Calculated properties

At the PET-OMat-S+D3(BJ) (machine-learned potential) level, Cu3TaSe2S2 (Cmm2) shows an energy of mixing from Cu3TaS4 and Cu3TaSe4 in the P-43m structure of -4.112 meV/atom.
At the PBE level, Cu3TaSe3S (R3m) shows an energy of mixing from Cu3TaS4 and Cu3TaSe4 in the P-43m structure of -2.274 meV/atom.